Relaxed structures from a DFT study of these cases:
- MoO2Cl2 adsorbed on bare WC(0001), ending in W
- the reaction MoO2Cl2 → MoO2Cl* + Cl* on bare WC(0001), ending in W
- the reaction MoO2Cl2 → MoOCl* + O* + Cl* (in which further bonds part too) on bare WC(0001), ending in W

They can include metastable forms and reference structures, such as a clean host or a free molecule. Learned potentials proposed many of the starting structures, and made any amorphous part.

A slab (C36Cl2MoO2W48), relaxed in r2SCAN+rVV10 with the first 36 atoms held:
89
Lattice="10.0706 0 0 -5.0353 8.7213 0 0 0 27.5" pbc="T T F"
W 0 0 6
W 5.035 0 6
W 2.518 1.454 6
W 7.553 1.454 6
W 0 2.907 6
W 5.035 2.907 6
W -2.518 4.361 6
W 2.518 4.361 6
W 0 5.814 6
W 5.035 5.814 6
W -2.518 7.268 6
W 2.518 7.268 6
C 1.678 0 7.416
C 6.714 0 7.416
C -0.839 1.454 7.416
C 4.196 1.454 7.416
C 1.678 2.907 7.416
C 6.714 2.907 7.416
C -0.839 4.361 7.416
C 4.196 4.361 7.416
C -3.357 5.814 7.416
C 1.678 5.814 7.416
C -0.839 7.268 7.416
C 4.196 7.268 7.416
W 0 0 8.833
W 5.035 0 8.833
W 2.518 1.454 8.833
W 7.553 1.454 8.833
W 0 2.907 8.833
W 5.035 2.907 8.833
W -2.518 4.361 8.833
W 2.518 4.361 8.833
W 0 5.814 8.833
W 5.035 5.814 8.833
W -2.518 7.268 8.833
W 2.518 7.268 8.833
C 6.715 0.003 10.251
C 4.196 1.457 10.254
C 9.23 1.45 10.253
C 1.677 2.909 10.251
C 6.709 2.905 10.259
C -0.836 4.361 10.254
C 4.195 4.361 10.261
C 1.676 5.813 10.251
C 6.71 5.816 10.259
C -0.841 7.271 10.253
C 4.196 7.265 10.253
C -3.355 8.718 10.251
W 5.034 0.008 11.664
W 2.517 1.452 11.661
W 7.552 1.453 11.671
W 0.005 2.906 11.666
W 5.031 2.91 11.684
W 2.518 4.361 11.672
W 7.551 4.361 11.659
W 0.004 5.815 11.666
W 5.031 5.812 11.682
W -2.519 7.268 11.671
W 2.517 7.269 11.66
W 5.035 8.714 11.664
C 6.722 0.012 13.085
C 9.236 1.437 13.101
C 4.198 1.466 13.093
C 1.67 2.905 13.094
C 6.7 2.908 13.137
C -0.792 4.361 13.081
C 4.198 4.362 13.131
C 1.666 5.817 13.096
C 6.702 5.812 13.136
C -0.836 7.284 13.1
C 4.197 7.258 13.09
C -3.347 8.708 13.088
W 5.048 0.024 14.438
W 2.494 1.444 14.434
W -2.511 4.358 14.396
W 2.493 7.28 14.433
W 5.047 8.697 14.439
W 7.607 1.419 14.481
W 0.003 2.875 14.469
W 2.481 4.36 14.451
W 0.001 5.851 14.472
W -2.459 7.299 14.486
W 4.963 2.869 14.596
W 4.961 5.856 14.585
Mo 6.26 4.399 16.545
Cl 8.404 2.685 16.57
O 5.186 2.927 16.604
O 5.156 5.847 16.6
Cl -1.675 6.097 16.63

A slab (C36Cl2MoO2W48), relaxed in r2SCAN+rVV10 with the first 36 atoms held:
89
Lattice="10.0706 0 0 -5.0353 8.7213 0 0 0 27.5" pbc="T T F"
W 0 0 6
W 5.035 0 6
W 2.518 1.454 6
W 7.553 1.454 6
W 0 2.907 6
W 5.035 2.907 6
W -2.518 4.361 6
W 2.518 4.361 6
W 0 5.814 6
W 5.035 5.814 6
W -2.518 7.268 6
W 2.518 7.268 6
C 1.678 0 7.416
C 6.714 0 7.416
C -0.839 1.454 7.416
C 4.196 1.454 7.416
C 1.678 2.907 7.416
C 6.714 2.907 7.416
C -0.839 4.361 7.416
C 4.196 4.361 7.416
C -3.357 5.814 7.416
C 1.678 5.814 7.416
C -0.839 7.268 7.416
C 4.196 7.268 7.416
W 0 0 8.833
W 5.035 0 8.833
W 2.518 1.454 8.833
W 7.553 1.454 8.833
W 0 2.907 8.833
W 5.035 2.907 8.833
W -2.518 4.361 8.833
W 2.518 4.361 8.833
W 0 5.814 8.833
W 5.035 5.814 8.833
W -2.518 7.268 8.833
W 2.518 7.268 8.833
C 4.195 7.269 10.249
C -3.357 8.72 10.249
C 6.717 0.003 10.255
C 4.198 1.454 10.252
C 9.228 1.454 10.261
C 1.677 2.907 10.251
C 6.718 2.909 10.26
C -0.841 4.36 10.261
C 4.197 4.359 10.251
C 1.674 5.816 10.254
C 6.715 5.811 10.256
C -0.838 7.266 10.253
W 5.038 0.001 11.662
W 2.517 1.454 11.659
W 7.552 1.455 11.684
W -0.002 2.911 11.676
W 5.039 2.907 11.666
W 2.517 4.361 11.66
W 7.553 4.357 11.686
W -0.006 5.811 11.674
W 5.033 5.816 11.66
W -2.517 7.266 11.662
W 2.517 7.274 11.668
W 5.035 8.718 11.665
C 6.714 0.011 13.111
C 9.211 1.448 13.104
C 4.198 1.457 13.088
C 1.693 2.908 13.08
C 6.717 2.908 13.142
C 4.186 4.361 13.094
C 1.671 5.821 13.096
C 6.709 5.815 13.092
C -0.837 7.271 13.101
C 4.196 7.275 13.094
C -3.354 8.717 13.091
C -0.848 4.357 13.151
W 2.556 1.452 14.435
W 5.007 2.928 14.44
W 2.502 4.358 14.447
W 5.012 5.828 14.435
W 2.496 7.24 14.449
W -2.521 7.296 14.44
W -0.003 8.714 14.437
W 0.058 2.886 14.486
W 0.033 5.82 14.47
W -5.008 8.701 14.468
W 7.538 1.417 14.56
W 7.443 4.428 14.563
O -0.698 1.381 15.765
O -2.3 4.495 16.537
Mo -1.269 3.065 16.818
Cl 6.939 1.61 17.032
Cl 0.386 3.312 18.339

A slab (C36Cl2MoO2W48), relaxed in r2SCAN+rVV10 with the first 36 atoms held:
89
Lattice="10.0706 0 0 -5.0353 8.7213 0 0 0 27.5" pbc="T T F"
W 0 0 6
W 5.035 0 6
W 2.518 1.454 6
W 7.553 1.454 6
W 0 2.907 6
W 5.035 2.907 6
W -2.518 4.361 6
W 2.518 4.361 6
W 0 5.814 6
W 5.035 5.814 6
W -2.518 7.268 6
W 2.518 7.268 6
C 1.678 0 7.416
C 6.714 0 7.416
C -0.839 1.454 7.416
C 4.196 1.454 7.416
C 1.678 2.907 7.416
C 6.714 2.907 7.416
C -0.839 4.361 7.416
C 4.196 4.361 7.416
C -3.357 5.814 7.416
C 1.678 5.814 7.416
C -0.839 7.268 7.416
C 4.196 7.268 7.416
W 0 0 8.833
W 5.035 0 8.833
W 2.518 1.454 8.833
W 7.553 1.454 8.833
W 0 2.907 8.833
W 5.035 2.907 8.833
W -2.518 4.361 8.833
W 2.518 4.361 8.833
W 0 5.814 8.833
W 5.035 5.814 8.833
W -2.518 7.268 8.833
W 2.518 7.268 8.833
C 1.677 0.002 10.252
C 6.711 0.001 10.255
C -0.841 1.456 10.253
C 4.198 1.451 10.256
C 1.678 2.909 10.251
C 6.712 2.904 10.252
C -0.84 4.359 10.254
C 4.199 4.36 10.254
C 1.681 5.814 10.252
C 6.712 5.813 10.254
C -0.838 7.27 10.255
C 4.198 7.268 10.251
W -0.001 0.004 11.665
W 2.517 1.461 11.665
W 7.548 1.453 11.672
W 0 2.906 11.668
W 5.036 2.903 11.672
W 2.522 4.362 11.665
W 7.547 4.351 11.669
W 0.004 5.817 11.667
W 5.034 5.813 11.668
W -2.517 7.273 11.667
W 2.524 7.271 11.665
W -0.003 8.716 11.68
C 1.667 0.035 13.068
C 4.198 1.432 13.119
C -0.843 1.468 13.106
C 1.677 2.913 13.109
C 6.707 2.896 13.102
C -0.854 4.346 13.088
C 4.211 4.365 13.106
C 1.714 5.822 13.068
C 6.708 5.794 13.088
C -0.839 7.268 13.127
C 4.201 7.27 13.109
C 1.659 8.713 13.119
W 10.036 0.044 14.45
W 2.495 1.463 14.446
W 2.573 4.353 14.45
W 2.537 7.253 14.446
W 7.533 1.429 14.453
W -0.002 2.931 14.494
W 5.024 2.878 14.453
W 7.539 4.337 14.484
W 0.083 5.781 14.46
W 5.057 5.825 14.494
W -2.588 7.323 14.46
W -0.018 8.691 14.546
O -0.872 4.419 15.752
O -3.289 5.814 15.752
Mo -1.255 6.548 16.492
Cl -0.15 8.463 17.144
Cl -1.773 5.651 18.582

A slab (C36Cl2MoO2W48), relaxed in r2SCAN+rVV10 with the first 36 atoms held:
89
Lattice="10.0706 0 0 -5.0353 8.7213 0 0 0 27.5" pbc="T T F"
W 0 0 6
W 5.035 0 6
W 2.518 1.454 6
W 7.553 1.454 6
W 0 2.907 6
W 5.035 2.907 6
W -2.518 4.361 6
W 2.518 4.361 6
W 0 5.814 6
W 5.035 5.814 6
W -2.518 7.268 6
W 2.518 7.268 6
C 1.678 0 7.416
C 6.714 0 7.416
C -0.839 1.454 7.416
C 4.196 1.454 7.416
C 1.678 2.907 7.416
C 6.714 2.907 7.416
C -0.839 4.361 7.416
C 4.196 4.361 7.416
C -3.357 5.814 7.416
C 1.678 5.814 7.416
C -0.839 7.268 7.416
C 4.196 7.268 7.416
W 0 0 8.833
W 5.035 0 8.833
W 2.518 1.454 8.833
W 7.553 1.454 8.833
W 0 2.907 8.833
W 5.035 2.907 8.833
W -2.518 4.361 8.833
W 2.518 4.361 8.833
W 0 5.814 8.833
W 5.035 5.814 8.833
W -2.518 7.268 8.833
W 2.518 7.268 8.833
C 4.194 1.454 10.25
C -0.841 4.361 10.25
C 1.678 5.816 10.248
C 1.679 8.72 10.248
C -0.84 1.453 10.254
C 1.679 2.906 10.253
C 6.715 2.908 10.253
C 4.195 4.361 10.253
C -3.353 5.818 10.261
C -0.841 7.268 10.254
C 4.198 7.269 10.253
C -3.354 8.719 10.262
W 0.005 0 11.673
W 2.518 1.452 11.672
W 7.55 1.455 11.666
W -0.003 2.911 11.664
W 5.034 2.903 11.663
W -2.517 4.363 11.671
W 2.513 4.359 11.664
W 0.001 5.819 11.664
W 5.04 5.814 11.667
W -2.512 7.269 11.693
W 2.52 7.268 11.666
W 0.002 8.717 11.664
C 4.201 1.456 13.088
C 9.213 1.47 13.084
C 1.675 2.912 13.108
C 6.714 2.904 13.109
C 4.173 4.341 13.075
C -0.838 4.359 13.088
C -3.338 5.824 13.132
C 1.675 5.823 13.09
C -0.835 7.268 13.101
C 4.206 7.267 13.105
C -3.339 8.712 13.136
C 1.676 8.712 13.092
W 5.053 0.004 14.442
W 0.015 5.813 14.442
W 5.015 5.758 14.446
W -0.022 0.049 14.465
W 7.538 1.422 14.454
W 2.534 1.498 14.459
W -0.017 2.915 14.458
W 5.017 2.899 14.454
W 7.567 4.322 14.46
W 2.505 4.394 14.451
W 2.528 7.266 14.46
W -2.45 7.272 14.643
Cl 0.92 1.41 16.415
Cl 5.961 4.462 16.454
O -2.783 7.296 16.555
Mo 5.383 7.206 16.653
O 4.181 7.285 17.853

A slab (C36Cl2MoO2W48), relaxed in r2SCAN+rVV10 with the first 36 atoms held:
89
Lattice="10.0706 0 0 -5.0353 8.7213 0 0 0 27.5" pbc="T T F"
W 0 0 6
W 5.035 0 6
W 2.518 1.454 6
W 7.553 1.454 6
W 0 2.907 6
W 5.035 2.907 6
W -2.518 4.361 6
W 2.518 4.361 6
W 0 5.814 6
W 5.035 5.814 6
W -2.518 7.268 6
W 2.518 7.268 6
C 1.678 0 7.416
C 6.714 0 7.416
C -0.839 1.454 7.416
C 4.196 1.454 7.416
C 1.678 2.907 7.416
C 6.714 2.907 7.416
C -0.839 4.361 7.416
C 4.196 4.361 7.416
C -3.357 5.814 7.416
C 1.678 5.814 7.416
C -0.839 7.268 7.416
C 4.196 7.268 7.416
W 0 0 8.833
W 5.035 0 8.833
W 2.518 1.454 8.833
W 7.553 1.454 8.833
W 0 2.907 8.833
W 5.035 2.907 8.833
W -2.518 4.361 8.833
W 2.518 4.361 8.833
W 0 5.814 8.833
W 5.035 5.814 8.833
W -2.518 7.268 8.833
W 2.518 7.268 8.833
C 1.678 0.003 10.25
C 4.198 1.448 10.257
C -0.841 1.459 10.254
C 1.677 2.911 10.254
C 6.712 2.904 10.251
C -0.838 4.361 10.257
C 4.197 4.359 10.254
C 1.681 5.815 10.263
C 6.711 5.812 10.253
C -0.835 7.269 10.258
C 4.196 7.268 10.252
C 1.676 8.72 10.259
W 0.001 0.009 11.658
W 2.519 1.463 11.662
W 7.549 1.454 11.667
W 0.001 2.912 11.67
W 5.037 2.9 11.666
W 2.522 4.363 11.673
W 7.546 4.352 11.665
W 0.007 5.817 11.674
W 5.032 5.813 11.664
W -2.519 7.273 11.655
W 2.524 7.273 11.674
W -0.003 8.713 11.683
C 1.672 0.04 13.053
C 4.2 1.426 13.119
C -0.843 1.477 13.1
C 1.675 2.911 13.117
C 6.709 2.901 13.092
C -0.855 4.357 13.103
C 4.219 4.362 13.101
C 1.712 5.823 13.112
C 6.701 5.793 13.08
C -0.84 7.274 13.13
C 4.213 7.269 13.106
C 1.661 8.718 13.129
W -0.029 0.052 14.434
W 7.535 1.433 14.445
W 2.492 1.466 14.446
W 5.029 2.879 14.436
W -2.609 7.32 14.436
W -0.021 2.918 14.496
W 2.608 4.297 14.47
W 7.533 4.33 14.488
W 0.049 5.782 14.478
W 5.075 5.824 14.483
W 2.591 7.323 14.464
W -0.055 8.698 14.567
O -0.905 4.424 15.782
O -3.283 5.811 15.782
Cl 1.857 5.776 16.27
Mo -1.316 6.702 16.388
Cl -0.112 8.504 17.224

A slab (C36Cl2MoO2W48), relaxed in r2SCAN+rVV10 with the first 36 atoms held:
89
Lattice="10.0706 0 0 -5.0353 8.7213 0 0 0 27.5" pbc="T T F"
W 0 0 6
W 5.035 0 6
W 2.518 1.454 6
W 7.553 1.454 6
W 0 2.907 6
W 5.035 2.907 6
W -2.518 4.361 6
W 2.518 4.361 6
W 0 5.814 6
W 5.035 5.814 6
W -2.518 7.268 6
W 2.518 7.268 6
C 1.678 0 7.416
C 6.714 0 7.416
C -0.839 1.454 7.416
C 4.196 1.454 7.416
C 1.678 2.907 7.416
C 6.714 2.907 7.416
C -0.839 4.361 7.416
C 4.196 4.361 7.416
C -3.357 5.814 7.416
C 1.678 5.814 7.416
C -0.839 7.268 7.416
C 4.196 7.268 7.416
W 0 0 8.833
W 5.035 0 8.833
W 2.518 1.454 8.833
W 7.553 1.454 8.833
W 0 2.907 8.833
W 5.035 2.907 8.833
W -2.518 4.361 8.833
W 2.518 4.361 8.833
W 0 5.814 8.833
W 5.035 5.814 8.833
W -2.518 7.268 8.833
W 2.518 7.268 8.833
C 1.678 2.906 10.25
C 6.714 0.002 10.254
C 4.198 1.455 10.254
C 9.228 1.453 10.252
C 6.714 2.907 10.262
C -0.841 4.362 10.252
C 4.197 4.358 10.252
C -3.355 5.814 10.252
C 1.677 5.814 10.252
C -0.839 7.269 10.257
C 4.195 7.267 10.25
C -3.356 8.72 10.251
W 5.038 0.005 11.671
W 10.066 0.002 11.663
W 2.521 1.451 11.664
W 7.55 1.456 11.678
W -0.001 2.903 11.663
W 5.039 2.906 11.678
W -2.517 4.362 11.675
W 2.521 4.358 11.663
W 0 5.813 11.67
W 5.033 5.811 11.663
W -2.519 7.268 11.67
W 2.514 7.269 11.664
C 1.673 0.004 13.091
C 6.726 0.011 13.1
C 4.199 1.47 13.1
C 9.218 1.451 13.103
C 1.675 2.901 13.091
C 4.201 4.348 13.103
C -0.827 4.354 13.084
C 1.684 5.812 13.091
C 6.701 5.822 13.084
C -0.838 7.27 13.137
C 4.192 7.261 13.091
C 6.708 2.897 13.162
W 5.05 0.026 14.445
W 2.493 1.462 14.443
W 0.012 2.92 14.443
W 2.505 4.368 14.441
W 5.04 5.831 14.443
W 2.537 7.251 14.443
W -5.022 8.714 14.441
W -2.515 4.366 14.487
W 0.037 5.763 14.467
W -2.581 7.275 14.467
W 7.575 1.401 14.569
W 4.979 2.901 14.569
Cl -0.843 7.261 16.249
O 7.565 1.489 16.6
O 5.06 2.936 16.6
Mo 6.852 3.146 16.676
Cl -2.367 4.621 18.198

A slab (C36Cl2MoO2W48), relaxed in r2SCAN+rVV10 with the first 36 atoms held:
89
Lattice="10.0706 0 0 -5.0353 8.7213 0 0 0 27.5" pbc="T T F"
W 0 0 6
W 5.035 0 6
W 2.518 1.454 6
W 7.553 1.454 6
W 0 2.907 6
W 5.035 2.907 6
W -2.518 4.361 6
W 2.518 4.361 6
W 0 5.814 6
W 5.035 5.814 6
W -2.518 7.268 6
W 2.518 7.268 6
C 1.678 0 7.416
C 6.714 0 7.416
C -0.839 1.454 7.416
C 4.196 1.454 7.416
C 1.678 2.907 7.416
C 6.714 2.907 7.416
C -0.839 4.361 7.416
C 4.196 4.361 7.416
C -3.357 5.814 7.416
C 1.678 5.814 7.416
C -0.839 7.268 7.416
C 4.196 7.268 7.416
W 0 0 8.833
W 5.035 0 8.833
W 2.518 1.454 8.833
W 7.553 1.454 8.833
W 0 2.907 8.833
W 5.035 2.907 8.833
W -2.518 4.361 8.833
W 2.518 4.361 8.833
W 0 5.814 8.833
W 5.035 5.814 8.833
W -2.518 7.268 8.833
W 2.518 7.268 8.833
C 6.713 0.001 10.244
C -0.835 1.456 10.249
C 1.676 5.809 10.25
C 4.198 7.267 10.249
C 1.681 0.001 10.25
C 4.196 1.457 10.251
C 1.676 2.906 10.256
C 6.712 2.91 10.257
C -0.837 4.358 10.259
C 4.195 4.357 10.251
C -3.357 5.816 10.253
C -0.837 7.268 10.254
W 0.003 0.008 11.663
W 5.033 0.002 11.663
W 2.52 1.458 11.669
W 7.554 1.454 11.659
W 0.002 2.906 11.682
W 5.036 2.911 11.678
W -2.518 4.366 11.671
W 2.519 4.354 11.674
W 0.004 5.809 11.673
W 5.036 5.808 11.667
W -2.519 7.274 11.669
W 2.512 7.262 11.653
C 1.674 0.004 13.087
C -0.828 1.457 13.1
C 4.206 1.478 13.11
C 1.658 2.9 13.117
C 6.699 2.923 13.117
C -0.824 4.345 13.13
C 4.196 4.351 13.115
C 1.689 5.803 13.085
C 6.691 5.846 13.092
C -0.826 7.279 13.108
C 4.187 7.261 13.066
C 1.667 8.694 13.054
W 5.075 0.024 14.444
W 2.528 1.422 14.45
W 7.539 1.422 14.434
W 2.518 7.253 14.45
W 2.484 4.33 14.455
W -2.513 4.439 14.459
W 0.042 5.831 14.467
W 5.008 5.827 14.466
W -2.471 7.318 14.464
W 5.027 8.695 14.467
W -0.015 2.846 14.561
W 5.04 2.925 14.591
O 4.186 7.26 15.653
Cl -1.587 5.954 16.376
Mo 7.276 2.826 16.456
O 5.457 2.864 16.597
Cl -0.47 2.861 17.184

A slab (C36Cl2MoO2W48, net moment 0.8 μB), relaxed in r2SCAN+rVV10 with the first 36 atoms held:
89
Lattice="10.0706 0 0 -5.0353 8.7213 0 0 0 27.5" pbc="T T F"
W 0 0 6
W 5.035 0 6
W 2.518 1.454 6
W 7.553 1.454 6
W 0 2.907 6
W 5.035 2.907 6
W -2.518 4.361 6
W 2.518 4.361 6
W 0 5.814 6
W 5.035 5.814 6
W -2.518 7.268 6
W 2.518 7.268 6
C 1.678 0 7.416
C 6.714 0 7.416
C -0.839 1.454 7.416
C 4.196 1.454 7.416
C 1.678 2.907 7.416
C 6.714 2.907 7.416
C -0.839 4.361 7.416
C 4.196 4.361 7.416
C -3.357 5.814 7.416
C 1.678 5.814 7.416
C -0.839 7.268 7.416
C 4.196 7.268 7.416
W 0 0 8.833
W 5.035 0 8.833
W 2.518 1.454 8.833
W 7.553 1.454 8.833
W 0 2.907 8.833
W 5.035 2.907 8.833
W -2.518 4.361 8.833
W 2.518 4.361 8.833
W 0 5.814 8.833
W 5.035 5.814 8.833
W -2.518 7.268 8.833
W 2.518 7.268 8.833
C 6.713 0.001 10.245
C -0.835 1.456 10.25
C 4.198 7.267 10.249
C 1.681 0.002 10.251
C 4.196 1.458 10.252
C 1.676 2.906 10.257
C 6.711 2.911 10.258
C -0.837 4.358 10.26
C 4.195 4.358 10.252
C -3.356 5.816 10.253
C 1.676 5.808 10.25
C -0.838 7.268 10.254
W 0.004 0.008 11.662
W 5.033 0.003 11.664
W 2.52 1.458 11.669
W 7.554 1.453 11.66
W 0.003 2.906 11.682
W 5.035 2.912 11.678
W -2.518 4.365 11.67
W 2.519 4.354 11.675
W 0.004 5.809 11.673
W 5.036 5.808 11.667
W -2.519 7.274 11.668
W 2.512 7.262 11.653
C 1.674 0.003 13.088
C -0.826 1.457 13.1
C 4.206 1.479 13.113
C 1.659 2.9 13.119
C 6.7 2.923 13.116
C -0.82 4.344 13.133
C 4.196 4.35 13.118
C 1.689 5.804 13.087
C 6.691 5.848 13.092
C -0.827 7.279 13.108
C 4.188 7.261 13.066
C 1.668 8.694 13.056
W 5.075 0.023 14.445
W 7.543 1.425 14.425
W 2.526 1.421 14.451
W 2.485 4.33 14.456
W -2.512 4.436 14.452
W 0.043 5.833 14.467
W 5.005 5.83 14.468
W -2.475 7.312 14.461
W 2.517 7.256 14.451
W 5.027 8.694 14.467
W -0.015 2.851 14.56
W 5.038 2.925 14.588
O 4.184 7.262 15.655
Cl -1.607 5.931 16.37
Mo 7.281 2.837 16.477
O 5.469 2.875 16.61
Cl -0.463 2.874 17.198

A slab (C36Cl2MoO2W48), relaxed in r2SCAN+rVV10 with the first 36 atoms held:
89
Lattice="10.0706 0 0 -5.0353 8.7213 0 0 0 27.5" pbc="T T F"
W 0 0 6
W 5.035 0 6
W 2.518 1.454 6
W 7.553 1.454 6
W 0 2.907 6
W 5.035 2.907 6
W -2.518 4.361 6
W 2.518 4.361 6
W 0 5.814 6
W 5.035 5.814 6
W -2.518 7.268 6
W 2.518 7.268 6
C 1.679 0 7.416
C 6.714 0 7.416
C -0.839 1.454 7.416
C 4.196 1.454 7.416
C 1.679 2.907 7.416
C 6.714 2.907 7.416
C -0.839 4.361 7.416
C 4.196 4.361 7.416
C -3.357 5.814 7.416
C 1.679 5.814 7.416
C -0.839 7.268 7.416
C 4.196 7.268 7.416
W 0 0 8.833
W 5.035 0 8.833
W 2.518 1.454 8.833
W 7.553 1.454 8.833
W 0 2.907 8.833
W 5.035 2.907 8.833
W -2.518 4.361 8.833
W 2.518 4.361 8.833
W 0 5.814 8.833
W 5.035 5.814 8.833
W -2.518 7.268 8.833
W 2.518 7.268 8.833
C 6.714 0 10.256
C -0.836 1.456 10.254
C 4.195 1.451 10.254
C 1.679 2.907 10.254
C 6.716 2.91 10.259
C -0.842 4.36 10.266
C 4.194 4.363 10.252
C -3.355 5.81 10.257
C 1.676 5.816 10.254
C -0.841 7.263 10.253
C 4.195 7.27 10.252
C -3.354 8.72 10.254
W 0.005 0.003 11.662
W 2.517 1.451 11.663
W 7.559 1.458 11.669
W 0.01 2.908 11.673
W 5.033 2.913 11.662
W 2.515 4.366 11.663
W 7.551 4.355 11.689
W -0.002 5.813 11.673
W 5.032 5.823 11.661
W -2.517 7.261 11.667
W 2.519 7.269 11.664
W -0.005 8.711 11.662
C 1.692 -0.001 13.104
C 4.189 1.435 13.084
C -0.804 1.462 13.079
C 1.693 2.908 13.116
C 6.709 2.906 13.129
C 4.185 4.397 13.066
C 1.682 5.829 13.106
C 6.704 5.806 13.114
C -0.849 7.261 13.097
C 4.193 7.275 13.111
C 1.669 8.712 13.09
C -0.846 4.352 13.154
W 2.511 4.402 14.445
W 5.025 5.828 14.444
W -2.539 7.247 14.448
W -4.989 8.709 14.445
W 7.626 1.396 14.469
W 2.533 1.46 14.481
W 0.047 2.855 14.47
W 4.95 2.95 14.458
W 7.478 4.327 14.532
W 0.006 5.844 14.465
W 2.515 7.282 14.483
W -0.019 8.69 14.474
O 6.642 0.067 15.784
O 4.278 1.421 15.773
Cl -0.793 4.39 16.262
Mo 6.239 2.149 16.452
Cl 6.82 3.395 18.247
